* YFe10Si2 (C2/m): DFT (PBEsol) ρ_el-ph (T = 300 K, lowest-resistivity direction) 74.67 micro-ohm cm, mean spin polarization of the phonon-limited electrical conductivity 58 %, absolute value of the average spin polarisation of the phonon-limited current 58 %, highest spin polarisation of the phonon-limited conductivity along any direction 68 %
* Pu2Ga3Al (P6_3/mmc): r2SCAN meta-GGA chroma in the L*a*b* color space 1, CIE 1976 lightness (L*) 80, red–green coordinate a* 0.00, CIE b* 1, lowest principal plasma energy 1.78 eV, plasma frequency anisotropy ω_p,mid/ω_p,max along the principal axes 0.77
* Fe2Be (I4/mcm), (321) facet: r2SCAN meta-GGA WF 4.26 eV
* Hf2CoIn (C2/m): r2SCAN, from the optical spectrum ħω_p (Drude) 3.60 eV
* MgBe2S3 (Cc), (33-1) facet: r2SCAN meta-GGA surface energy 0.62 J m⁻²
* Mn2Au5 (C2/m), (001) facet: r2SCAN meta-GGA WF 4.83 eV
* FeIrBr6 (C2): r2SCAN+U+rVV10 calculated density 5.64 g/cm^3, E_hull (compound itself excluded from the hull) -1 meV/atom
* theta-Ni2Si (P63/mmc): r2SCAN meta-GGA calculated E_gap 0.00 eV; vs observed: Ni2Si (Pnma): band gap = 0 eV (metallic, no gap)